Computed values

crystal	symmetry	system	method	computed band gap [eV]	expt.
CoMn3W2	R-3m	using the Nb2Mn3Co cell parameters	OFR2	0.00	-
BaLa2O4	Cmcm	uniaxial [100] strain of -0.75%	HSE06	3.85	-
rock-salt YN	Fm-3m	+1.6% biaxial strain in the (110) plane	r2SCAN	0.55	unstrained YN (Fm-3m): band gap = 1.5 eV
TaPd7	Fm-3m	-	HSE03	0.00	-
Ag3Hf	P4/nmm	using the TiAg3 cell parameters	OFR2	0.00	-
AlNb3TiW3	R3	under uniaxial strain of +1.5% in the [11-20] direction, other dimensions fixed	HSE06	0.00	-
BiPS4Te2	P1	-	B3LYP	2.23	-
Ir3Sc2Ti2	R-3m	-	PBEsol+DMFT	0.00	-
Al2Ga4PSb5	P3m1	-	HSEsol	0.40	-
Fe5Ga7	I4mm	-	MS-PBEl	0.00	-
Sr3Rh7Cu2	R-3m	-	r2SCAN	0.00	-
AlLaNi	C2/m	-	HSE06	0.00	AlLaNi (phase not stated): band gap = 0 eV (a metal, no gap)